First-principles data

r2SCAN+rVV10 predicts that a (0001)-oriented surface of 1T-SnS₂ has an ionization energy of 7.08 eV. In experiments on SnS2 (P-3m1), the ionisation energy is 6.44 eV (single crystal, 300 K, slight surface contamination, possible band bending, XPS). r2SCAN gives a (011̄2)-oriented surface of Nb₃Ta₅O₁₂ (P321, No. 150) an ionization energy of 3.81 eV. r2SCAN+rVV10 gives a (110)-oriented surface of AlKO₂ (Pna2₁, No. 33) an ionization energy of 3.40 eV. r2SCAN predicts that a (112̄0)-oriented surface of Au₃Ag₃Ge₁₀P₁₂ (R3m, No. 160) has an ionization energy of 4.80 eV. r2SCAN gives a (100)-oriented surface of cubic FeSe₂ (spin-unpolarized) an ionization energy of 5.13 eV. r2SCAN+rVV10 gives a (001)-oriented surface of Ca₄O₂F₆ (C2/m, No. 12) an ionization energy of 5.62 eV. r2SCAN+rVV10 predicts that the (01-11) surface of Ag2MgTe2 (P-3m1) has an ionization energy of 5.01 eV. r2SCAN predicts that the (22-1) surface of ThVN3 (C2/c) has an ionization energy of 4.74 eV. r2SCAN gives a (001)-oriented surface of scheelite HfGeO₄ an ionization energy of 7.88 eV. r2SCAN+D4 predicts that a (0001)-oriented surface of MoSeS (P3̄m1, No. 164) has an ionization energy of 6.00 eV. r2SCAN predicts that a (102̄)-oriented surface of MoHg₂O₄ (P2/c, No. 13) has an ionization energy of 7.06 eV. r2SCAN gives a (101)-oriented surface of melilite-type Be₂LiNa₂F₇ an ionization energy of 8.44 eV.